Computed values

DFT-r2SCAN predicts that Au4MgCa2Si3 (space group P-4m2, tetragonal) has an electron occupation of the 5d subshell per gold atom of 9.6, an occupied Au 5d band center relative to the Fermi level of -5.53 eV, an electron occupation of the 3p subshell per silicon atom of 3.5 and an occupied Si 3p band center relative to the Fermi level of -3.40 eV.
DFT-r2SCAN gives Zr3Pd3ZnIn2 (space group Amm2) an electron occupation of the 4d subshell per zirconium atom of 3.0, an occupied Zr 4d band center relative to the Fermi level of -2.21 eV, an electron occupation of the 4d subshell per palladium atom of 9.2, an occupied Pd 4d band center relative to the Fermi level of -3.79 eV, an electron occupation of the 3d subshell per zinc atom of 9.9 and an occupied Zn 3d band center relative to the Fermi level of -7.19 eV.
DFT-r2SCAN gives GaZn2Zr (space group P4/mmm, tetragonal) a bulk modulus of 112 GPa.
DFT-r2SCAN predicts that Fe14NiIr (space group Cmmm) has a μ_Ni of 1.07 μB and a μ_Ir of 0.75 μB.